clean W(110), inhibitor layer of octylphosphonic acid (bound by OctPO3H2 → PC8H18O3* + ½ H2), 1.48 nm² cell, 0.7 molecules per nm²
functional: r2SCAN+rVV10
fraction of the surface covered by the molecules' van der Waals spheres: 0.41
diameter of the widest opening: 7.2 Å
mean height of the molecules' top atoms above the surface: 5.7 Å

reaction Mo(PhEt)* + O* → Mo(cyclo[C(CHCH3)CHCHCHCHCH])* + OH* on Mo(321), PhEt: ethylbenzene
functional: harmonic transition-state theory on optB88-vdW//rev-vdW-DF2
remark: the same calculation in rev-vdW-DF2 missed its lab check on barriers
log10 of the forward rate constant in s⁻¹ (200 °C, per site at unit coverages): -4.4
log10 of the forward rate constant in s⁻¹ (300 °C, per site at unit coverages): -1.3
log10 of the forward rate constant in s⁻¹ (400 °C, per site at unit coverages): 0.9
log10 of the backward rate constant in s⁻¹ (300 °C, per site at unit coverages): -0.2

o-phase Hf0.5Zr0.5O2(100) on an amorphous SiO2 layer, Hf atom (bonded to 7 O at 2.09 to 2.21 Å and 1 H at 2.46 Å; bonded to the added H; 4.0 Å into the orthorhombic Hf0.5Zr0.5O2 from the interface) at interstitial H (charge -1; 3.4 Å into the orthorhombic Hf0.5Zr0.5O2 from the interface) in a stack
functional: HSE06 ΔSCF
remark: atoms' shifts narrowly missed their lab check; one small model of the interface; the alloy is an ordered stand-in; the frozen core made Hf's shifts 21% too large in test molecules
core-level Hf 4f binding-energy shift (relative to the same atom without the defect): -0.24 eV

α-germanium, Fe on a lattice site, net spin 5 μB at charge -1 and 4 μB at charge -2
functional: DD-r2SCAN
mass-weighted displacement ΔQ between the charge states (-1/-2): 1.02 amu^½ Å
largest displacement of an atom between the charge states (-1/-2): 0.03 Å

gas-phase dissociative ionization e⁻ + TaCl5(py) → TaCl4(py) + Cl⁺ + 2 e⁻, py: pyridine
functional: ωB97M-V//ωB97X-D3(BJ)
remark: not checked against measurements
thermochemical threshold energy at 0 K: 16.60 eV

gas-phase fragmentation of Se(NH2) into atomic selenium and NH2
functional: r2SCAN-D4//ωB97X-D3(BJ)
remark: not checked against measurements
bond dissociation energy at 0 K: 2.74 eV

the gas-phase reaction HfCp2Cl2 + HF → HfCp2FCl + HCl
functional: PBE0-D3(BJ)
reaction enthalpy at 298 K: -5.3 kJ/mol
reaction entropy at 298 K and 1 bar: 12 J/(mol K)

In2O3 with an amorphous structure, In atom (bonded to 6 O at 2.11 to 2.56 Å), defect-free, quenched sample 1
functional: LAK on r2SCAN geometries
remark: such values missed their lab check, which had only other elements; a learned potential made the glass
quadrupole coupling C_Q of ¹¹⁵In: -210 MHz

OH- and NH-terminated β-Si3N4(0001) (6.0 OH/nm², 6.0 NH/nm²), reaction O-H* + Hf(OtBu)4 → O-Hf(OtBu)3* + tBuOH (Hf(OtBu)4 = tetrakis(tert-butoxo)hafnium), 1.50 nm² cell
functional: ωB97M-V//r2SCAN+rVV10
remark: not checked against measurements; the slab has a lower form
reaction energy (from the separated reactants to the adsorbed products): -1.83 eV
reaction energy (from the separated reactants to the separated products): -1.02 eV
desorption energy of the gaseous product: 0.81 eV

isolated neutral Ti–W diatomic system, lowest electronic state found, head-on collision, by centre-of-mass energy
functional: scalar-relativistic LDA
remark: not checked against measurements; lacks spin-orbit coupling, which matters here
distance of closest approach (at 1 eV): 1.524 Å
distance of closest approach (at 3 eV): 1.484 Å
distance of closest approach (at 10 eV): 1.385 Å
distance of closest approach (at 30 eV): 1.242 Å
distance of closest approach (at 100 eV): 1.034 Å

decomposition of surface-bound SiI2CH3 to surface-bound CH3 and SiI2 on silicon-terminated NbSi2(10-12)
functional: harmonic transition-state theory on rev-vdW-DF2
remark: this method missed its lab check on barriers
log10 of the forward rate constant in s⁻¹ (200 °C): 0.6
log10 of the forward rate constant in s⁻¹ (300 °C): 2.7
log10 of the forward rate constant in s⁻¹ (400 °C): 4.1

complexation reaction [Sn(OH)4(H2O)2] + NH3 ⇌ [Sn(NH3)(OH)4(H2O)] + H2O in aqueous medium
functional: ωB97M-V/SMD//B3LYP-D4 with 12 explicit outer waters plus a DLPNO-CCSD(T) correction found without them
remark: not checked against measurements, and ωB97M-V/SMD's mean absolute error on binding constants is 1.8 log units
log10 of the equilibrium constant at 25 °C: 6.0

a-InZnO (In:Zn = 1:3), O atom (bonded to 2 In and 2 Zn; 3.54 Å from the defect) at an O vacancy (charge 0; the missing O was bonded to 2 In and 1 Zn; nearest metals Zn at 1.6 Å, In at 1.9 Å, In at 2.3 Å, Zn at 2.7 Å and Zn at 3.1 Å)
functional: r2SCAN
remark: not checked against measurements; a learned potential made the glass; it may ionize in a larger cell; with the core hole its sign may differ
initial-state O 1s binding-energy shift (relative to its element's mean in the defect-free film): 0.14 eV
initial-state O 1s binding-energy shift (relative to the same atom without the defect): -0.07 eV

a-In–Ga–Zn–O with cation ratio In:Ga:Zn = 4:2:3, O atom (neighbours Ga at 1.80 Å (which has 4 O), Ga at 1.83 Å (4 O), In at 2.17 Å (6 O)), defect-free, quenched sample 2, 1 eV broadening, energy scale calibrated to ZnO's measured peak
functional: r2SCAN with a full core hole
remark: not checked against measurements; a learned potential made the glass
peak cross-section of the O K-edge absorption (1st of 3 peaks): 1.11 Mb
peak cross-section of the O K-edge absorption (2nd of 3 peaks): 0.88 Mb
peak cross-section of the O K-edge absorption (3rd of 3 peaks): 0.46 Mb

α-quartz silica, complex of P on the Si site and S on the O site, charge -1, C1 symmetry, local vibrational mode: the 2nd highest of 2 found about its light atoms, mostly of atoms other than the defect's P, in a phonon gap
functional: RPBE at r2SCAN's lattice
remark: its lab check passed, but had no case like this; further local modes may be missing
harmonic wavenumber: 892 cm-1

Pd3Ga7 (Im-3m), r2SCAN structure
functional: LAK + Boltzmann transport with a constant mean free path
remark: the same calculation in r2SCAN missed its lab check; the mean Hall coefficient's sign depends on the scattering that is assumed
ordinary weak-field Hall coefficient at 295 K (negative if electron-like): 2.54 ×10⁻¹⁰ m³/C

isolated neutral K–Sb diatomic system, lowest electronic state found, relative to the separate atoms
functional: scalar-relativistic CCSD(T)
remark: not checked against measurements
interaction energy (0.25 Å apart): 10044.2 eV
interaction energy (0.3 Å apart): 6640.8 eV
interaction energy (0.35 Å apart): 4482.1 eV
interaction energy (0.4 Å apart): 3151.6 eV
interaction energy (0.45 Å apart): 2293.6 eV
interaction energy (0.5 Å apart): 1721.0 eV

zinc blende Si0.5Ge0.5, complex of P on the Ge site and a missing Si atom, an ordered alloy, charge 0, spin 1/2, about Cs symmetry, nucleus: Si with 4 Ge at 2.39 to 2.41 Å, 2.4 Å from the atom with the most spin, mean of 2 alike
functional: HSE06
net spin on the atom (in its Voronoi cell): 0.044 electrons
net s spin on the atom (in its PAW sphere): 0.001 electrons
net p spin on the atom (in its PAW sphere): 0.009 electrons
net d spin on the atom (in its PAW sphere): 0.004 electrons

YAl3N4 (Cm), In on Al's site, an ordered alloy, on the 2a site with 4 N neighbours at a mean 1.96 Å, in the growth that favours it most, with chemical potentials relative to the elements of 0 eV for In and -2.23 eV for Al
functional: r2SCAN with HSE06 band edges
remark: a lower state may be missing; the host itself is unstable; the chemical potentials are unsure; not checked against measurements
formation energy with Fermi level at valence band top (charge 0): 0.22 eV
formation energy with Fermi level at valence band top (charge -1): 4.07 eV
formation energy with Fermi level at valence band top (charge -2): 7.43 eV
formation energy with Fermi level at valence band top (charge -3): 11.74 eV
formation energy with Fermi level in mid gap: 0.22 eV

gas-phase silylation Cu(dmap)2 + SiH4 → Cu(SiH3)(dmap) + Hdmap, Hdmap: 1-dimethylamino-2-propanol, dmap: 1-dimethylamino-2-propoxide
functional: ωB97X-D3(BJ)
Cu-Si distance (new bond in the first product): 2.31 Å
Cu-Si Mayer bond order (new bond in the first product): 0.94
Hirshfeld charge on the Cu in the first product: 0.47 e
H-O distance (new bond in the second product): 0.97 Å
H-O Mayer bond order (new bond in the second product): 0.96

AuAl (P21/m), hop of a host Al atom into an adjacent Al vacancy, 2.99 Å jump with fractional vector 0.16, -0.5, 0.36, from the 2e Al site whose nearest neighbor is Au at 2.61 Å to an equivalent one, cell with β = 92°
functional: r2SCAN
remark: not checked against measurements
energy barrier: 0.64 eV

antipolar Pbca phase of ZrO2 with Y and Nb substituted on 12.5% and 12.5% of the cation sites, respectively, stress-free, one quasi-random Zr24Y4Nb4O64 cell
functional: HSE06 on r2SCAN+rVV10 geometries
remark: not checked against measurements
energy relative to the polar Pca21 phase: -2.3 meV per formula unit

Ag_Ir defect 4.4 Å below the Ir(111) surface
functional: r2SCAN+rVV10 on rescaled rev-vdW-DF2 geometries
remark: the same calculation in rev-vdW-DF2 missed its lab check on pure metals
substitution energy (Ag taken from solid Ag, Ir returned to solid Ir): 1.60 eV

a 4-atom Ru cluster on monolayer MoSe2, lowest heaped or upright form
functional: r2SCAN+rVV10
shortest Ru-Ru distance within the cluster: 2.42 Å
shortest distance to a surface Se atom: 2.32 Å
net Bader charge on the cluster: 0.43 e
net Hirshfeld spin moment on the cluster: 1.5 μB
adhesion energy against the free cluster frozen in this shape (positive if bound): 4.43 eV